Computed values

Formula & Symmetry & Case & Functional & V/N [A^3/atom] \\
\hline
Pb2Cd2S3Se & P4/mmm, #123 & - & MACE-MPA-0 (machine-learned potential) & 24.9 \\
TaNbCo3Cu & R3m, #160 & - & LDA & 12.1 \\
TiZr3S4Se4 & P3m1, #156 & 1 GPa & r²SCAN+D3(BJ) & 22.5 \\
Ga2TeSe & P-6m2 & P-6m2 order with 33% unlike pairs & MACE-MPA-0+D3(BJ) (machine-learned potential) & 26.7 \\